Simulation summary

At the DD-PBE0 on HSE06 geometries level, the Y–Zr complex (YHf–ZrHf) in o-HfO2 in Pca2_1, no. 29 (charge 0, spin 1/2, about C1 symmetry, nucleus: O with 3 Hf at 2.13 to 2.25 Å and 1 O at 2.35 Å, with the most spin) (remark: the electron may be partly the host's own) shows an isotropic ¹⁷O hyperfine coupling a of -48.8 MHz, an axial ¹⁷O hyperfine coupling b (A∥ = a + 2b) of -90.1 MHz, a quadrupole coupling eQVzz/h of ¹⁷O of -8.91 MHz and a net spin on the atom (in its Voronoi cell) of 0.569 electrons.